DFT results

r2SCAN+rVV10 run on EuCl2 [Pnma], (100) surface, ending in Cl over Cl and 2 Eu finished: local magnetic moment of the topmost Eu atoms = 6.88 μ_B
r2SCAN with HSE06 band edges run on orthorhombic InVO4 [Cmcm], N at the O position, Wyckoff site 8g, x = 0.24, y = 0.98, z = 0.25 finished: ε(0/1+) − E_v = 0.86 eV, donor ionization energy (0/1+) = 3.84 eV, acceptor ionization energy (1−/0) = 2.29 eV, E_c − ε(1−/0) = 2.42 eV